{"compound": "MoBr adsorbed on Mo(110)", "method": "rev-vdW-DF2", "remark": "some starts fell apart, so it may be short-lived", "nearest-neighbour distance from adsorbate Mo to surface Mo [Å]": 2.40, "closest Br(ads)–Mo(surf) contact [Å]": 2.65, "r(Mo–Br) within the adsorbate [Å]": 2.66}